crystal  symmetry  system  method  remark  result
low-density non-crystalline InGaZnO₄ (mass density 5.24 g/cm³)  -  O atom (bonded to 1 In, 1 Ga and 1 Zn; 3.78 Å from the defect) at interstitial H (charge +1; as a hydroxyl; nearest metals Zn at 2.7 Å, Zn at 2.7 Å, Zn at 2.7 Å, Zn at 3.5 Å and In at 3.8 Å)  LAK on r²SCAN geometries  such values missed their lab check; a learned potential made the glass  quadrupole coupling C_Q of ¹⁷O 4.39 MHz
the reaction Al(acac)(CH3)2* → Al(acac)(CH3)* + CH3* on Rh(111)  -  acac: acetylacetonate  harmonic transition-state theory on r²SCAN+rVV10//rev-vdW-DF2  the same calculation in rev-vdW-DF2 missed its lab check on barriers; the slab's lower magnetic state isn't used  log10 of the backward rate constant in s⁻¹ (300 °C, per site at unit coverages) 8.4; log10 of the reaction probability per collision from the gas (300 °C) 0.0
gas-phase ligand exchange between NbCl₅ and AlH(CH₃)₂ to form NbHCl₄ and Al(CH₃)₂Cl  -  -  PW6B95-D3(BJ)//ωB97X-D3(BJ)  not checked against measurements  transition-state enthalpy at 298 K (relative to the separated reactants, singlet path, step 2 of 2) -120.4 kJ/mol
rutile SnO2  P42/mnm  Mg on Sn's site, charge -1, spin 1/2, about Cs symmetry, nucleus: O with 2 Sn at 2.01 to 2.02 Å and 1 Mg at 2.08 Å, 2.92 Å from the atom with the most spin, mean of 2 alike  DFT-HSE06  -  net p spin on the atom (in its PAW sphere) 0.019 electrons
clean (001) face of TiSi₂ in the C54 structure  -  Si atom (in C3H9Si; bonded to 3 C, and to Si of the surface) of reacted SiMe3Cl (split into C3H9Si (on Si and Ti) and Cl (on Ti)), adsorption density 0.64 nm⁻²  RPBE ΔSCF on r²SCAN+rVV10 geometries  its lab check passed, but had no case like this; the thin slab distorts; the surface is metastable, as it has a lower form; other products may be lower  core-level Si 2p3/2 binding energy (from the Fermi level, calibrated to one measured line) 100.07 eV; core-level Si 2p3/2 binding-energy shift (relative to the substrate's own line) 1.00 eV
Si(100)-(2×1):Cl with one Cl per dimer atom  -  etch step (*Si)2(*SiCl)SiCl + HF(g) → (*Si)2SiClF + *SiHCl (HF breaking the Si-Si dimer bond), 1.18 nm² surface cell  transition-state theory on rev-vdW-DF2//r²SCAN+rVV10  r2SCAN+rVV10 missed its lab check on barriers  log10 of the rate of crossing the barrier in s⁻¹ (from the gas at 1 Torr, per free site, 25 °C) -20.0; log10 of the rate of crossing the barrier in s⁻¹ (from the gas at 1 Torr, per free site, 250 °C) -10.1; log10 of the rate of crossing the barrier in s⁻¹ (from the gas at 1 Torr, per free site, 600 °C) -4.7; log10 of the rate constant of crossing the barrier in s⁻¹ (from the adsorbed state, 25 °C) -13.4
Al₇GaN₈  Cm  Cr-on-Al substitution (Cr_Al), chemically ordered alloy, 4b site, 4 N neighbors, mean bond length 1.89 Å  DFT-r2SCAN  -  distance from the Cr atom to its nearest neighbour, N (charge -1) 2.03 Å; displacement of the Cr atom from the lattice site (charge -1) 0.08 Å; distance from the Cr atom to its nearest neighbour, N (charge -2) 2.09 Å; displacement of the Cr atom from the lattice site (charge -2) 0.14 Å
hcp Ti(0001) / C54 TiSi2(001) junction  -  stack given bottom-up, 19 surface cells matched to 7, strains of up to 0.9%, close-packed rows twisted 11° from one crystal to the next, shortest axis a, longest axis c  r²SCAN + Landauer transport  this method missed its lab check on sharp joins of pure metals; an idealized interface; may not be converged  specific resistance 3.82 fΩ m²; mean electron reflection probability (incident from the lower Ti) 73.4 %; mean electron reflection probability (incident from the upper TiSi2) 65.5 %; Landauer conductance per area 0.1818 ×10¹⁵ S/m²
vacant O site near the boundary between non-crystalline Al₂O₃ and non-crystalline InGaZnO₄  -  1.5 Å into the amorphous InGaZnO4 from interface 1, total charge +1, reaction: H in the O vacancy → the vacancy + H on a nearby anion  HSE06 + transition-state theory with a kT/h prefactor  one path at one site in one model; not checked against measurements  log10 of the zero-point-corrected forward rate per second (at 125 °C) -3.9; log10 of the zero-point-corrected forward rate per second (at 400 °C) 3.2; log10 of the zero-point-corrected reverse rate per second (at 125 °C) 0.2; log10 of the zero-point-corrected reverse rate per second (at 400 °C) 5.7
amorphous mixed oxide of indium, gallium and zinc in the atomic proportions 2:1:2  -  O atom (bonded to 2 In, 1 Ga and 1 Zn at 1.84 to 2.33 Å), pristine, quenched model 2  DFT-r2SCAN  such values missed their lab check; a learned potential made the glass; the sign means little, as η is near 1  quadrupole coupling C_Q of ¹⁷O 3.58 MHz; field-gradient asymmetry η 0.95
the gas-phase dissociation Zn(GeH3)Cl⁺ → Zn(GeH3) + Cl⁺  -  -  ωB97M-V//ωB97X-D3(BJ)  not checked against measurements  dissociation energy at 0 K 7.79 eV
alpha-Al₂O₃  -  C-on-O substitution (C_O), charge state +4, off-site C (interstitial–vacancy-like), free-carrier scattering neglected, defect concentration 1×10²⁰ cm⁻³  r²SCAN + T-matrix and Boltzmann transport  this method missed its lab check on dopants that give free carriers; the defect's scattering is probably a little low  lattice thermal conductivity at 300 K (perpendicular to c) 25.3 W/(m K); lattice thermal conductivity at 300 K (along c) 26.3 W/(m K)
the gas-phase ion-pair formation e⁻ + ScHEt2 → ScHEt⁺ + C2H5⁻ + e⁻  -  -  ωB97M-V//ωB97X-D3(BJ)  not checked against measurements  thermochemical threshold energy at 0 K 8.97 eV
tetragonal Hf₀.₂₅Zr₀.₇₅O₂ (P42/nmc)  -  fully relaxed, single Zr₂₄Hf₈O₆₄ SQS  r²SCAN+rVV10  -  shortest edge of the pseudocubic cell 5.073 Å; middle edge of the pseudocubic cell 5.073 Å; longest edge of the pseudocubic cell 5.195 Å
bare Cu2O(111)  -  ordered monolayer of the phosphonic acid C11H26NO3P (R-PO(OH)2 → RPO3H* + H*, R = 11-aminoundecyl, H* on a surface anion), 4.84 molecules per nm², 3 per cell  optB88-vdW on rev-vdW-DF2 geometries  not checked against measurements; a non-stoichiometric surface may be more stable; not every molecule is bonded to the surface; protons moved, so the layer isn't quite the equation's product; includes a rearrangement of the surface  reaction energy per molecule (from the uncoated surface and the gas, negative if favourable) -3.41 eV
bare Ru(0001) versus methylated amorphous SiO₂ (a model of SiOCH), with 2.8 Si-CH₃ and 1.4 OH per nm²  -  initial uptake of (1-ethyl-1,4-cyclohexadiene)(ethylbenzene)ruthenium after the inhibitor butanal (100 Pa; a layer with a one-molecule gap in each cell wherever it stays), precursor pressure at the surface 10 Pa  transition-state theory on r²SCAN+rVV10 (no better than guessing on published processes)  this method missed its lab check on sticking probabilities; first steps on ideal surfaces, not a film's selectivity; one patch of a glass that a learned potential made; the limits are for a further step that takes 1 s or no time; the slab may have a lower form; this approach missed its lab check on selectivity; uptake on Ru(0001) is rough; uptake on SiOCH may be too low  lower limit of log10 of the uptake rate on Ru(0001) over that on SiOCH (150 °C) -0.1; lower limit of log10 of the uptake rate on Ru(0001) over that on SiOCH (250 °C) 0.3; lower limit of log10 of the uptake rate on Ru(0001) over that on SiOCH (350 °C) 0.6; upper limit of log10 of the uptake rate on Ru(0001) over that on SiOCH (150 °C) 1.9; upper limit of log10 of the uptake rate on Ru(0001) over that on SiOCH (250 °C) 4.5; upper limit of log10 of the uptake rate on Ru(0001) over that on SiOCH (350 °C) 5.4